First-principles data

| formula | symmetry | system | functional | remark | surface energy [J/m²] |
|---|---|---|---|---|---|
| HfZrO4 | P-1 | (111) surface | r²SCAN+rVV10 | - | 1.43 |
| (110) ordered TiIn0.8Ga0.2 surface | P4/mmm | - | r²SCAN | - | 1.25 |
| Cu2Sb-type MnAlGe | P4/nmm | (001) surface | r²SCAN | - | 1.27 |
| W2B | I4/mcm | (101) surface | r²SCAN | - | 3.50 |
| LiP (lithium phosphide) | P2_1/c | (10-1) facet | r²SCAN | - | 0.41 |
| Li3SbO4 | P2/c | (100) surface | r²SCAN | - | 0.82 |
| CsN2 (cesium nitride) | Immm | (110) facet | r²SCAN | - | 0.12 |
| (100) intermetallic Mn6Fe7 surface | C2/m | - | r²SCAN | - | 2.08 |
| (031) intermetallic Y3Ni surface | Pnma | - | r²SCAN | - | 1.08 |
| (011) intermetallic Mn5Fe surface | Cmmm | - | r²SCAN | - | 2.10 |
| (101) Be2GeSiP4 surface | I-4 | - | r²SCAN | - | 1.22 |
| In3CrF6 (indium chromium fluoride) | R-3 | (11-20) facet | r²SCAN+U | - | 0.22 |
| InAl2N3 (indium aluminum nitride) | Cmc2_1 | (130) facet | r²SCAN | - | 1.85 |
| (10-10) intermetallic V2Mn4Al3 surface | P-3m1 | - | r²SCAN | - | 2.04 |
| SrCu6As4 (strontium copper arsenide) | I4/mmm | (105) facet | r²SCAN | - | 0.48 |
| Fe5B3 (iron boride) | I4/mcm | (102) facet | r²SCAN | - | 2.56 |
| (100) Zn2Sn2Sb3N surface | C2 | - | r²SCAN | - | 0.42 |
| (101) Li2HgGeSe4 surface | I-42m | - | r²SCAN | - | 0.34 |
| Na4Mg(SCN)6 | P-31c | (10-11) surface | r²SCAN | perhaps lowered by a distortion | 0.23 |
| (010) MgAl2SiN4 surface | Pmn2_1 | - | r²SCAN+rVV10 | - | 2.33 |
| (201) Sr(OH)2 surface | Pnma | - | r²SCAN | - | 0.33 |
| (100) Cu3Au-type Mn3Sb surface | - | - | r²SCAN | - | 1.08 |
| (10-1) Tl4SiS4 surface | Cc | - | r²SCAN | - | 0.12 |
| Y2ZnSi3 (yttrium zinc silicide) | Imm2 | (110) facet | r²SCAN | - | 1.18 |
| (010) Cs2Li2GeO4 surface | P-1 | - | r²SCAN | - | 0.36 |
| Ba2O(SO4) | I4/mcm | (112) facet | r²SCAN | - | 0.20 |
| YNi4Ga6 | P-6m2 | (10-11) surface, no spin | r²SCAN | - | 1.46 |
| (312) ZnSiBi2 surface | I-42d | - | r²SCAN+rVV10 | - | 0.60 |
| (110) CoTeO3 surface | Pnma | - | r²SCAN | - | 0.51 |
| MoFeSi (molybdenum iron silicide) | Pnma | (012) facet | r²SCAN | - | 2.37 |
| (01-15) intermetallic Sc3Co8Sn surface | R3m | - | r²SCAN | - | 1.91 |
| Hf2CoAs (hafnium cobalt arsenide) | P2_1/m | (111) facet | r²SCAN | - | 1.61 |